Computed values

* SSe2 (space group P41212): PBEsol atomic volume 25.3 Å^3/atom
* Nb2Ru (space group I4/mcm): r2SCAN computed E_g 0.00 eV